Calculated properties

Crystal	System	Theory	Remark	Result
H/Si(100)-(2×1) (1 ML, one H per dimer atom)	surface Si atom (bonded to 3 Si, and to Sb of the adsorbate; level with the adsorbate-free surface's top heavy atom) beside the adsorbed product of the step Si-H* + Sb(OEt)3 → Si-Sb(OEt)2* + EtOH, coverage = 0.85/nm2	r2SCAN on r2SCAN+rVV10 geometries	the product may have lower forms	Bader charge on Si in the ground state -0.03 e
clean (101) face of TiO$_{2}$ in the anatase structure	Si atom (in SiH2; bonded to 2 H, and to 2 O of the surface) of the adsorbed product of the step SiH3* → SiH2* + H* (earlier: SiH3(NiPr2) dissociates at its bond to NiPr2), coverage = 0.86/nm2	r2SCAN on r2SCAN+rVV10 geometries	the product may have lower forms	Bader charge on Si in the ground state 2.94 e; Bader charge of Si with the core hole (hole charge included) 2.57 e; screening electrons gained by the adsorbate with the core hole (Bader count, which overstates charge transfer) 0.43